First-principles data

| formula | case | functional | remark | s-like net spin within the atom's PAW radius [electrons] | p-orbital spin population in the atom's PAW sphere [electrons] |
|---|---|---|---|---|---|
| amorphous InGaZnO4 (cooled at 3 K/ps) | O atom (neighbours Ga at 1.80 Å (which has 2 O), Ga at 1.87 Å (4 O), In at 2.24 Å (6 O); 2.74 Å from the defect) at an O vacancy holding one H (charge 0; as H on metal; the missing O was bonded to 2 In and 1 Ga; nearest metals Ga at 1.7 Å, In at 2.0 Å, In at 2.4 Å, Ga at 3.3 Å and Zn at 3.4 Å) | LAK on r²SCAN geometries | a learned potential made the glass; it may ionize in a larger cell; this form is never the stable one in HSE06 | 0.002 | 0.059 |